{"compound": "monoclinic ZrO2", "space_group": "P21/c, #14", "system": "C(O)-Cl(O) associate, most stable configuration of each charge state", "method": "DD-r2SCAN", "remark": "not checked against measurements", "relaxation volume (charge state -2, electron reservoir at the VBM) [Å^3]": 12.5, "relaxation volume at charge -2, Fermi level at the bottom of the conduction band [Å^3]": 11.9}
{"compound": "amorphous InGaZnO_x (In/Ga/Zn molar ratio 3/1/1)", "system": "Ga atom (bonded to 5 O; 3.70 Å from the defect) at an O vacancy with one H 3.9 Å away (charge +1; as H on metal; the missing O was bonded to 1 In and 3 Zn; the metals nearest to the vacant site are Zn at 2.0 Å, Zn at 2.1 Å, Zn at 2.4 Å, In at 2.5 Å and In at 3.0 Å)", "method": "HSE06 on r2SCAN geometries", "remark": "such values missed their lab check; a learned potential made the glass", "⁷¹Ga NMR quadrupolar coupling parameter C_Q [MHz]": 15.5}
{"compound": "bare Ag(111) following nitrogen adsorption, 10.4 × 10¹⁴ cm⁻² N added", "system": "0.86 nm² supercell", "method": "RPBE//r2SCAN+rVV10", "remark": "a rebuilt layer, which a real surface needn't reach; r2SCAN+rVV10 missed its lab check on level shifts", "surface work function [eV]": 5.66, "change in work function from the unmodified surface [eV]": 1.40}
{"compound": "amorphous In-Ga oxide (In:Ga = 1:2)", "system": "O atom (bonded to 3 Ga; 3.91 Å from the defect) at interstitial H (charge -1; as a hydroxyl; nearest metals Ga at 2.3 Å, Ga at 2.5 Å, In at 2.5 Å, Ga at 2.9 Å and In at 3.0 Å)", "method": "r²SCAN", "remark": "not checked against measurements; a learned potential made the glass; metals trap two of the electrons, and in HSE06 such forms are almost never as stable as charge +1; includes a lasting rearrangement of the glass; without the cell's charged background, about 0.2 eV higher per unit of positive charge; with the core hole its sign may differ", "ΔE_B(O 1s, initial state) with respect to the pristine-film O average [eV]": 0.07, "O 1s binding energy shift in the initial-state approximation, relative to the same atom without the defect [eV]": -0.27}
{"compound": "polar o-Hf0.5Zr0.5O2 with 6.25% of the cations replaced by Na and 4.69% of the O sites left vacant as compensation", "system": "0 GPa, Hf15Zr15Na2O61 quasirandom supercell, single configuration, single domain, 1-axis on the long axis, 3-axis on the polarization vector as defined from cubic fluorite", "method": "r²SCAN", "remark": "not checked against measurements", "elastic constant C44 [GPa]": 65, "elastic constant C55 [GPa]": 60, "elastic constant C66 [GPa]": 81}
{"compound": "monolayer of In2SSe2 adopting the α-In2Se3 structure, layer sequence Se–In–Se–In–S from top to bottom", "system": "polar form with its fourfold metal at the bottom, uniform polarization reversal at fixed lattice, starting from fourfold metal below and sixfold above, s = path length over all atoms", "method": "r2SCAN+rVV10", "remark": "not checked against measurements", "signed height of the middle anion over the average metal z at s = 4.97 Å [angstrom]": -0.40}
{"compound": "the reaction Co(EtCp)2(g) + AlH(CH3)2(g) → CoAl(s) + 2 cyclo[C(CHCH3)CHCHCHCH](g) + 1/2 H2(g) + 2 CH4(g)", "method": "optB88-vdW//rev-vdW-DF2", "remark": "this method missed its lab check, putting depositions too far uphill", "electronic energy of reaction [eV]": -0.89, "thermodynamic driving force as ΔG of reaction at 200 °C, each gas at 1 bar [eV]": -2.41, "thermodynamic driving force as ΔG of reaction at 300 °C, each gas at 1 bar [eV]": -2.71, "thermodynamic driving force as ΔG of reaction at 400 °C, each gas at 1 bar [eV]": -3.00}
{"compound": "heavily bismuth-doped 4H-SiC (P6_3mc) with 1.56% carbon-site substitution (7.6×10²⁰ cm⁻³)", "system": "uncharged dopants in a regular array, each on a hexagonal site next to 4 silicon atoms, r2SCAN lattice as before doping, 3m symmetry at the dopant, SOC ignored", "method": "r²SCAN", "remark": "the same calculation in HSE06 missed its lab check; another form is close in energy, and other methods may prefer it", "electron optical effective mass [m₀]": 0.444, "unscreened free-carrier plasma energy [eV]": 1.53}
{"compound": "cubic In2O3", "system": "Ga(In)-Vac(In) associate, first In site 6-coordinate by O, mean 2.19 Å, second In site 6-coordinate by O, mean 2.19 Å, spin-only moments 2 μB (charge +1) and 1 μB (charge 0)", "method": "HSE06", "remark": "the same atoms are lower as another defect; such values missed their lab check", "PL FWHM (0 K, electron capture, initial charge +1) [eV]": 0.48}
{"compound": "BPSG (Si28B6P4O75 model, Si:B:P = 14:3:2)", "system": "reaction B-O + HBr → B-Br + H-O of one molecule with one B-O bond, for cleavage of one typical 1.35 Å bond between the B under attack (bound to 3 O) and the departing O (bound to 1 B and 1 Si, bond angle 142°)", "method": "PBE0-D3(BJ) on r2SCAN+rVV10 geometries", "remark": "the same calculation in r2SCAN+rVV10 missed its lab check on reaction energies; the glass is a bond-switching model", "reaction energy relative to the gas-phase molecule and the pristine glass (negative = exothermic) [eV]": 0.80}
{"compound": "fluorinated monoclinic HfO2(-111), with 18.3 F per nm²", "system": "ligand transfer F* + SnCl4 → Cl* + SnFCl3, which hands Cl to a top Hf atom (originally bonded to 5 F and 3 O), 1.31 nm² cell", "method": "r2SCAN+rVV10", "remark": "the saddle may be that of another motion; the starting site has a lower form; the surface is metastable, as it has a lower form", "zero-point correction to the activation barrier from the adsorbed state [eV]": 0.00, "zero-point contribution to the energy of the transition state above the separated reactants [eV]": 0.01}
{"compound": "pristine (010) surface of β-Ga2O3", "system": "ordered monolayer of the phosphonic acid C6H7O3P (R-PO(OH)2 → RPO3H* + H*, R = phenyl, H* on a surface anion), grafting density 4.37 molecules/nm², 3 per simulation cell", "method": "rev-vdW-DF2", "remark": "protons moved, so the layer isn't quite the equation's product", "mean number of adsorbate–substrate bonds [per molecule]": 1.33, "average length of the bonds between the molecule's oxygen and surface gallium [angstrom]": 1.90}
{"compound": "NH2/NH3 (3:1) on AlN(0001), one ligand per top Al atom", "system": "recoil ejection of Al(NH3) from the surface, entire Al(NH3) fragment knocked perpendicularly away from the surface, initially held by 3 Al–N bonds with its Al atom 2.54 Å lower than the highest atom, lateral cell area 1.00 nm², 0 K", "method": "r2SCAN+rVV10 on r2SCAN geometries", "remark": "not checked against measurements", "energy required to fully detach neutral Al(NH3) without re-optimisation of either fragment [eV]": 14.44}
{"compound": "Br-substituted m-WO3(001), initially bare, with 3.7 O per nm² removed and 2 Br added for each", "system": "reaction O(surface) + 2 HBr(g) → 2 Br(surface) + H2O(g), 1.08 nm² supercell", "method": "RPBE//r2SCAN+rVV10", "remark": "not checked against measurements", "mean ΔE_rxn from zero up to this coverage [eV]": 0.26, "average reaction energy from 2.8 per nm² to this coverage [eV]": 0.00}
{"compound": "bare Al(111) substrate", "system": "ordered monolayer of the thiol C12H26S (R-SH → RS* + ½ H2, R = dodecyl)", "method": "r2SCAN+rVV10 on rev-vdW-DF2 geometries", "remark": "this kind of calculation missed its lab check", "most favourable monolayer density in terms of energy per molecule (of 3.63, 4.15 and 4.84) [molecules/nm²]": 3.63}
{"compound": "hydroxylated α-phase Al2O3(0001) at 15.3 bridging OH per nm²", "system": "reaction O-Al(iBu)2* + H2O → O-Al(iBu)(OH)* + isobutane (co-reactant's ligand exchange; following O-H* + Al(iBu)3 → O-Al(iBu)2* + isobutane; the grafted Al is bonded to one O and one OH of the surface), cell area 1.37 nm²", "method": "HSE06-D3(BJ)//r2SCAN+rVV10", "remark": "r2SCAN+rVV10 missed its lab check on barriers", "activation energy E_a measured from the adsorbed state [eV]": 0.91, "barrier height measured from the separated reactants [eV]": 0.23, "ΔE‡_rev (adsorbed products → TS) [eV]": 2.30}